{"formula": "Bi5As3Te6", "sg": "Pm", "xc": "SG4", "energy of mixing from Bi4Te3 and As4Te3 in the R-3m structure [meV/atom]": 43.90}